DFT results

Task: estimate the HSE06 on r²SCAN+rVV10 geometries result for a slab model of the monoclinic HfO₂ (011) surface (P21/c, free-standing, 7 cation layers) (adsorbate-free) (remark: this method missed its lab check; the k-mesh can miss a band edge).
Answer: depth of the bulk valence band maximum below the higher of the two surface vacuum levels 7.54 eV and bulk-referenced ionization potential on the side with the lower vacuum level 7.03 eV